DFT results

When Ca on Al's site in Ti2AlN in P63/mmc is calculated with DFT-r2SCAN, the magnetic moment on the Ca atom is 0 μB, the defect relaxation volume is 11.6 Å^3, the shortest calcium-titanium distance is 2.90 Å and the shortest calcium-aluminum distance is 3.04 Å. When vacancy-assisted Ca migration in titanium (Ti) in P6_3/mmc (on the Ti sublattice, in a pair with one Ti vacancy) is calculated with DFT-r2SCAN (remark: a structure wasn't relaxed in its final electronic state), the Ca magnetic moment at the saddle point is 0.03 μB, the relaxation volume at the saddle point is 5.1 Å^3 and the d_min(Ca-Ti) at the TS is 2.90 Å. When a Ca-on-Ta substitution in tantalum aluminum carbide (Ta2AlC) in P6_3/mmc is calculated with DFT-r2SCAN, the magnetic moment on the Ca atom is 0 μB, the defect relaxation volume is 9.0 Å^3, the shortest calcium-carbon distance is 2.36 Å and the shortest calcium-aluminum distance is 2.84 Å.